| Formula | System | Theory | Remark | Result |
|---|---|---|---|---|
| clean (0001) surface of ruthenium | reaction HfCp(NMe2)3 → C11H22HfN3* + H* (by C-H scission; HfCp(NMe2)3 = (cyclopentadienyl)tris(dimethylamido)hafnium) at a full inhibitor layer of 1-hexyne (bound by BuCCH → C6H9* + ½ H2; 6.3 per nm²), less one molecule per cell,, slab cell with a surface area of 1.57 nm² | optB88-vdW//r²SCAN+rVV10 | not checked against measurements; from a constrained structure, not a true saddle | ΔETS (vs. separated reactants) 4.62 eV; surface reaction barrier starting from the adsorbed state 5.40 eV; transition-state energy difference between the inhibited and uninhibited surfaces (inhibited − uninhibited, each at its best site) 6.80 eV |
| a-SiO2 slab with 4.1 surface OH per nm² | reaction O-H* + Hf(NO3)4 → O-Hf(NO3)3* + HNO3 at a full inhibitor layer of acetic acid (bound by AcOH + OH* → C2H3O2* + H2O; 3.4 per nm²), slab cell with a surface area of 1.45 nm² | optB88-vdW//r²SCAN+rVV10 | not checked against measurements; one patch of a glass that a learned potential made; the slab has a lower form | ΔETS (vs. separated reactants) 0.09 eV; surface reaction barrier starting from the adsorbed state 1.68 eV; transition-state energy difference between the inhibited and uninhibited surfaces (inhibited − uninhibited, each at its best site) 0.61 eV; energy change of reaction from isolated reactants to adsorbed products 0.05 eV; ΔEr for non-interacting reactants going to non-interacting products -0.17 eV |
| clean (110) surface of tungsten | reaction TaCl5 → TaCl4* + Cl* at a full inhibitor layer of (dimethylamino)trimethylsilane (bound by SiMe3(NMe2) → SiC5H14N* + ½ H2; 2.0 per nm²), less one molecule per cell,, slab cell with a surface area of 1.48 nm² | optB88-vdW//r²SCAN+rVV10 | not checked against measurements | ΔETS (vs. separated reactants) -3.81 eV; surface reaction barrier starting from the adsorbed state 0.81 eV; energy change of reaction from isolated reactants to adsorbed products -4.92 eV |
| amorphous Al2O3 with 7.2 OH per nm² | reaction AlMe3 → AlMe2* + Me* (AlMe3 = trimethylaluminium) at a full inhibitor layer of bis(dimethylamino)dimethylsilane (bound by SiMe2(NMe2)2 + H* → SiC4H12N* + C2H7N; 1.8 per nm²), 1.11 nm² cell | optB88-vdW//r²SCAN+rVV10 | not checked against measurements; from a constrained structure, not a true saddle; one patch of a glass that a learned potential made; the slab has a lower form; the true top may be higher | ΔETS (vs. separated reactants) -0.31 eV; surface reaction barrier starting from the adsorbed state 1.39 eV; transition-state energy difference between the inhibited and uninhibited surfaces (inhibited − uninhibited, each at its best site) 0.87 eV |
| NH2/NH-terminated amorphous Si3N4 (4.3 NH2/nm², 4.3 NH/nm²) | reaction [C2H3O2]* + Hf(OiPr)4 → OiPr* + [C2H3O2]Hf(OiPr)3 (Hf(OiPr)4 = tetraisopropoxohafnium) at a full inhibitor layer of acetic acid (bound by AcOH + NH2* → C2H3O2* + NH3; 4.3 per nm²), less one molecule per cell,, slab cell with a surface area of 1.16 nm² | ωB97M-V//r²SCAN+rVV10 | not checked against measurements; from a constrained structure, not a true saddle; its edge-sharing tetrahedra may be unusually reactive; one patch of a glass that a learned potential made; the slab has a lower form | ΔETS (vs. separated reactants) 0.42 eV |
| amorphous HfO2 | reaction Hf-O + H2 → Hf-H + H-O of one molecule with one Hf-O bond, at one 1.91 Å bond picked for a low product, with the attacked Hf bonded to 6 O, and the leaving O to 2 Hf at an angle of 140° to the bond | r²SCAN on r²SCAN+rVV10 geometries | barely checked against measurements; a learned potential made the glass; other bonds change too; probably about 0.2 eV too low, to judge by coupled cluster on molecules; the search is unsure in glasses with a metal; the attacked bond doesn't fully break | transition state energy ETS (referenced to the free gas and pristine glass) 1.82 eV |